Computed values

Within PBEsol, γ-SnF2(001) (P4_12_12, #92) (film thickness 8.2 Å) is found to have an EA of 2.17 eV. A 2D sheet of monoclinic GeP (C2/m, #12) (2-layer slab) was studied in optB86b-vdW, where its EA equals 4.34 eV. Within PBEsol, a 2D sheet of Sn3PbSe4 (remark: doubtful) is found to have an EA of 3.53 eV. monoclinic GaAlNP(010) (Cm, #8) (film thickness 7.0 Å) was studied in PBEsol, where its EA equals 3.95 eV. Within r2SCAN, a 2D sheet of CdI2-type PtO2 (5-layer slab) is found to have an EA of 5.67 eV. Within HSE03, γ-TeO2(010) (film thickness 7.7 Å) is found to have an EA of 2.65 eV. A 2D sheet of monoclinic Bi4InSbTe9 (Cm, #8) (2-layer slab) was studied in vdW-DF-cx (remark: doubtful), where its EA equals 4.77 eV. Within PBE, rhombohedral PbSnSe2(11-20) (R-3m, #166) (film thickness 8.7 Å) is found to have an EA of 3.68 eV. A 2D sheet of ordered BiBr0.5I1.5Cl was studied in HSE06@PBE (remark: doubtful), where its EA equals 3.78 eV. monoclinic ordered Zr0.5Ti0.5O2(001) (P2_1, #4) (film thickness 15.4 Å) was studied in PBE, where its EA equals 1.62 eV. Within r2SCAN+D4, monoclinic CaMgH4(100) (P2_1/m, #11) (film thickness 11.5 Å) is found to have an EA of 3.05 eV. Within LDA, the (111) surface of PbF2 (Fm-3m) (10.2 Å film) is found to have an EA of 2.82 eV. orthorhombic CdHgZnTe3(010) (Imm2, #44) (film thickness 11.4 Å) was studied in PBE, where its EA equals 4.17 eV. Within HSE06@PBE, monoclinic AlNbO4(100) (C2/m, #12) (film thickness 17.4 Å) is found to have an EA of 3.72 eV. Within PBE, a (11-20) film of GaP (about 8 Å thick, with As for the outermost P) is found to have an EA of 3.71 eV. Within PBE, monoclinic LuNbO4(001) (P2_1, #4) (film thickness 16.0 Å) is found to have an EA of 1.31 eV. fluorite CdF2(111) (Fm-3m, #225) (film thickness 6.2 Å) was studied in PBEsol, where its EA equals 5.04 eV. As measured, CdF2 (fluorite, Fm-3m) has an electron affinity of 4 eV (single crystal, photoemission yield). The (110) surface of RhTaO4 (I41md) (7.1 Å film) was studied in revTPSS, where its EA equals 5.96 eV. A film, in (110) orientation, of SiO2 (thickness ≈ 12 Å) was studied in PBE, where its EA equals 4.33 eV. cubic CsLiCrO4(110) (F-43m, #216) (film thickness 8.7 Å) was studied in PBE (remark: doubtful), where its EA equals 4.24 eV. A 2D sheet of monoclinic ordered HfS1.5Se0.5 (Cm, #8) (2-layer slab) was studied in LDA (remark: doubtful), where its EA equals 5.46 eV. Within HSE06@PBE, orthorhombic Na3Ag2F5(010) (Immm, #71) (film thickness 7.3 Å) is found to have an EA of 3.24 eV. chalcopyrite CuGaSe2(110) (film thickness 6.0 Å) was studied in PBE+U, where its EA equals 4.13 eV. Experiment gives CuGaSe2 (I-42d) an electron affinity of 4 eV. zinc-blende GaN(110) (film thickness 11.1 Å) was studied in optB86b-vdW, where its EA equals 4.42 eV. In experiments on GaN (P63mc), the electron affinity is 4.06 eV (approximate).